Calculated properties

* gaseous ReS, name: rhenium monosulfide: CCSD(T)//ωB97X-D3(BJ) (remark: not checked against measurements; includes a large, rough spin-orbit shift; a ground state's spin is unsure) electron affinity (vertical) 2.14 eV, adiabatic electron affinity 2.15 eV
* amorphous InGaZnO4 of low density (5.24 g/cm³), O atom (bonded to 2 In, 1 Ga and 1 Zn; 3.59 Å from the defect) at interstitial H (charge -1; as a hydroxyl; nearest metals Ga at 2.6 Å, In at 2.7 Å, In at 2.7 Å, In at 2.9 Å and Zn at 3.0 Å): r2SCAN meta-GGA (remark: such values missed their lab check; a learned potential made the glass; metals trap two of the electrons, and in HSE06 such forms are almost never as stable as charge +1; includes a lasting rearrangement of the glass) ¹⁷O quadrupole coupling C_Q (eQV_zz/h) -2.15 MHz, electric-field-gradient (EFG) asymmetry η 0.77